Cu2CdSiTe2S2 (space group #5) by HSE06 hybrid DFT -> calculated direct gap Eg^dir 1.66 eV, calculated density 5.18 g/cc, E_hull (compound itself excluded from the hull) 54 meV/atom
Ga2BiAs (space group #122) by HSE06+D3 -> calculated band gap 0.1 eV
Al2GeTe (space group #122), temperature: 300, mass of: Ge, mass: 28.1 by Boltzmann equation in r²SCAN, with Ge's mass set to 28.1 -> directionally averaged κL at room temperature from the r2SCAN phonon BTE with one element's mass altered 15.56 W m⁻¹ K⁻¹, maximum directional κL at room temperature from the r2SCAN phonon Boltzmann transport equation with one element's mass modified 16.16 W m⁻¹ K⁻¹, κ_lat along the lowest-conductivity axis (T = 300 K, BTE, r²SCAN, mass of one atomic species changed) 14.36 W m⁻¹ K⁻¹, ratio of κph along the most conductive direction to that along the least conductive at room temperature with one element assigned a different mass (Boltzmann transport, r²SCAN meta-GGA) 1.13, mean phonon thermal conductivity of the isotopically pure crystal at room temperature from the Boltzmann transport equation in r2SCAN, with the mass of one element altered 16.42 W m⁻¹ K⁻¹, average frequency-normalised phonon broadening at room temperature from Boltzmann transport in r2SCAN with a modified mass for one element 0.70 %
Ba2Pd2Sn (space group Immm), (112) surface by r²SCAN+rVV10 -> surface formation energy 0.8 J m-2